Calculated properties

- bare hexagonal La2O3(0001), C atom (in C2H6N; bonded to 3 H and N) of the adsorbed product of the step SiMe3(NMe2) → SiMe3* + NMe2*, coverage 0.83 per nm²: HSE06 ΔSCF on r²SCAN+rVV10 geometries (remark: not checked against measurements; the product may have lower forms; a little less sure, as it converged slowly) core-level C 1s binding-energy shift (relative to C bonded to 3 H and N in gaseous SiMe3(NMe2)) -1.44 eV
- hydroxylated monoclinic ZrO2(-111) surface (4.5 bridging OH/nm²), C atom (bonded to 3 H and O) of intact adsorbed MeOH, coverage = 0.75/nm2: PBEsol ΔSCF on r²SCAN+rVV10 geometries (remark: not checked against measurements; a bond of the surface opens) core-level C 1s binding-energy shift (relative to C bonded to 3 H and O in gaseous MeOH) -1.32 eV
- a-SiO2 (4.1 F/nm²), C atom (bonded to H and 2 N) of intact adsorbed imidazole, coverage = 0.69/nm2: PBEsol ΔSCF on r²SCAN+rVV10 geometries (remark: not checked against measurements; one small patch, and a learned potential made the glass; the surface is metastable, as it has a lower form) core-level C 1s binding-energy shift (relative to C bonded to H and 2 N in gaseous imidazole) 1.31 eV
- bare Mo(110), C atom (bonded to 3 H and Hf, and to 2 Mo of the surface) of intact adsorbed HfCp2Me2, coverage 0.89 per nm²: r²SCAN ΔSCF on r²SCAN+rVV10 geometries (remark: not checked against measurements; partly dissociated, with a bond stretched by over 18%; at best metastable, as a reacted form is lower) core-level C 1s binding-energy shift (relative to C bonded to 3 H and Hf in gaseous HfCp2Me2, after adding the adsorbate-free surface's work function) 0.73 eV, initial-state part of the C 1s shift (relative to C bonded to 3 H and Hf in gaseous HfCp2Me2, after adding the adsorbate-free surface's work function) 3.42 eV, final-state (screening) part of the C 1s shift (relative to C bonded to 3 H and Hf in gaseous HfCp2Me2, after adding the adsorbate-free surface's work function) -2.69 eV
- O(2×2)/Ru(0001) surface with hcp-site O at 1/4 ML coverage, C atom (bonded to H and 2 C; one of 3 alike) of intact adsorbed MgCp2, coverage = 0.99/nm2: r²SCAN ΔSCF on r²SCAN+rVV10 geometries (remark: not checked against measurements; partly dissociated, with a bond stretched by over 18%) core-level C 1s binding-energy shift (relative to C bonded to H, 2 C and Mg in gaseous MgCp2, after adding the adsorbate-free surface's work function) -1.07 eV, initial-state part of the C 1s shift (relative to C bonded to H, 2 C and Mg in gaseous MgCp2, after adding the adsorbate-free surface's work function) 1.08 eV, final-state (screening) part of the C 1s shift (relative to C bonded to H, 2 C and Mg in gaseous MgCp2, after adding the adsorbate-free surface's work function) -2.15 eV
- Si(100)-(2×1), with one OH and one H on each dimer, and every OH on the same side of the row, C atom (in C5H9N2, which has no bond to the surface; bonded to H, C and N; one of 2 alike) of reacted 1,3-dimethylimidazol-2-ylidene (turned into C5H9N2 (with H from the slab, with no bond to the surface)), coverage 0.85 per nm²: HSE06 ΔSCF on r²SCAN+rVV10 geometries (remark: not checked against measurements; other products may be lower; less sure, as electrons probably drifted into a level that the hole pulls down) core-level C 1s binding-energy shift (relative to C bonded to H, C and N in gaseous IMe) 0.84 eV
- clean α-Al2O3(0001), C atom (in C5H7O2; bonded to H and 2 C) of reacted acetylacetone (enol) (split into C5H7O2 (on Al) and H (on O)), coverage = 0.73/nm2: r²SCAN ΔSCF on r²SCAN+rVV10 geometries (remark: not checked against measurements; other products may be lower) core-level C 1s binding-energy shift (relative to C bonded to H and 2 C in gaseous Hacac) -0.32 eV, initial-state part of the C 1s shift (relative to C bonded to H and 2 C in gaseous Hacac) 0.67 eV, final-state (screening) part of the C 1s shift (relative to C bonded to H and 2 C in gaseous Hacac) -0.99 eV
- pristine TiN(100), C atom (bonded to 2 H, C and Al; one of 2 alike) of intact adsorbed AlEt3, coverage = 0.86/nm2: RPBE ΔSCF on r²SCAN+rVV10 geometries (remark: not checked against measurements; the hole is probably overscreened in this small cell) core-level C 1s binding-energy shift (relative to C bonded to 2 H, C and Al in gaseous AlEt3, after adding the adsorbate-free surface's work function) -2.18 eV
- Si0.5Ge0.5(100)-(2×1), with one H on each dimer atom, C atom (in C4H10Al; bonded to 3 H and C; one of 2 alike) of reacted AlEt3 (split into C4H10Al (on Ge) and C2H5 (on Si)), coverage 0.82 per nm²: r²SCAN ΔSCF on r²SCAN+rVV10 geometries (remark: not checked against measurements; one random arrangement of the alloy; other products may be lower) core-level C 1s binding-energy shift (relative to C bonded to 3 H and C in gaseous AlEt3) -0.86 eV, initial-state part of the C 1s shift (relative to C bonded to 3 H and C in gaseous AlEt3) 0.51 eV, final-state (screening) part of the C 1s shift (relative to C bonded to 3 H and C in gaseous AlEt3) -1.37 eV
- bare W(110) slab, C atom (in C6H5CoO; bonded to O and Co, and to 3 W of the surface) of the adsorbed product of the step CoCp(CO)2 → Co(C5H5)(CO)* + CO*, coverage = 0.88/nm2: PBEsol ΔSCF on r²SCAN+rVV10 geometries (remark: not checked against measurements; the product may have lower forms) core-level C 1s binding-energy shift (relative to C bonded to O and Co in gaseous CoCp(CO)2, after adding the adsorbate-free surface's work function) -3.22 eV
- surface-hydroxylated m-HfO2(-111) (2.3 OH_t and 2.3 OH_br per nm²), C atom (in C7H9Ru; bonded to 3 C and Ru) of the adsorbed product of the step O-H* + Ru(EtCp)(dmpd) → O-Ru(EtCp)* + Hdmpd (dmpd = 2,4-dimethylpentadienyl), coverage = 0.76/nm2: PBEsol ΔSCF on r²SCAN+rVV10 geometries (remark: not checked against measurements; the product may have lower forms) core-level C 1s binding-energy shift (relative to C bonded to 3 C and Ru in gaseous Ru(EtCp)(dmpd), 1.42, 1.43, 1.50 and 2.23 Å from its heavy neighbours) -0.03 eV
- bare Cu(111) slab, C atom (bonded to 2 H, C and Si) of intact adsorbed Si(nPr)(OMe)3, coverage = 0.67/nm2: PBEsol ΔSCF on r²SCAN+rVV10 geometries (remark: not checked against measurements; the hole is probably overscreened in this small cell) core-level C 1s binding-energy shift (relative to C bonded to 2 H, C and Si in gaseous Si(nPr)(OMe)3, after adding the adsorbate-free surface's work function) -0.03 eV
- Ir(111), with a quarter layer of O in fcc hollows (2×2), C atom (in C10H10Co2O4; bonded to H, C and Co, and to Ir of the surface) of reacted dicobalt hexacarbonyl tert-butylacetylene (split into C10H10Co2O4 (on Ir), CO (on Ir and O) and CO2 (with O from the slab, with no bond to the surface)), coverage 0.98 per nm²: r²SCAN ΔSCF on r²SCAN+rVV10 geometries (remark: not checked against measurements; other products may be lower) core-level C 1s binding-energy shift (relative to C bonded to H, C and 2 Co in gaseous CCTBA, after adding the adsorbate-free surface's work function) -1.44 eV, initial-state part of the C 1s shift (relative to C bonded to H, C and 2 Co in gaseous CCTBA, after adding the adsorbate-free surface's work function) 0.84 eV, final-state (screening) part of the C 1s shift (relative to C bonded to H, C and 2 Co in gaseous CCTBA, after adding the adsorbate-free surface's work function) -2.28 eV
- bare a-InGaZnO4 surface, C atom (in C2H6Al; bonded to 3 H and Al) of reacted AlMe3 (split into C2H6Al (on O and Zn) and CH3 (on In)), coverage = 0.86/nm2: r²SCAN ΔSCF on r²SCAN+rVV10 geometries (remark: not checked against measurements; one small patch, and a learned potential made the glass; other products may be lower) core-level C 1s binding-energy shift (relative to C bonded to 3 H and Al in gaseous AlMe3) -0.38 eV, initial-state part of the C 1s shift (relative to C bonded to 3 H and Al in gaseous AlMe3) 0.67 eV, final-state (screening) part of the C 1s shift (relative to C bonded to 3 H and Al in gaseous AlMe3) -1.05 eV
- bare Rh(111) slab, C atom (bonded to 2 F and C, and to Rh of the surface; one of 2 alike) of intact adsorbed hexafluorobutadiene, coverage = 1.01/nm2: PBEsol ΔSCF on r²SCAN+rVV10 geometries (remark: not checked against measurements) core-level C 1s binding-energy shift (relative to C bonded to 2 F and C in gaseous C4F6, after adding the adsorbate-free surface's work function) -3.38 eV
- bare Co(0001), C atom (in C2H5S; bonded to 2 H, C and S) of the adsorbed product of the step EtSH → SEt* + H* (EtSH dissociates at a bond to H), coverage 1.19 per nm²: RPBE ΔSCF on r²SCAN+rVV10 geometries (remark: not checked against measurements; the product may have lower forms) core-level C 1s binding-energy shift (relative to C bonded to 2 H, C and S in gaseous EtSH, after adding the adsorbate-free surface's work function) -1.89 eV